Simulation summary

Within r2SCAN, interstitial hydrogen in amorphous indium tin zinc oxide (In:Sn:Zn = 1:1:1) (O site avg., first neighbours = 2 In + 1 Sn + 1 Zn) (remark: a learned potential made the glass; not checked against measurements) is found to have an energy relative to the average O site, charge +1 of 0.11 eV.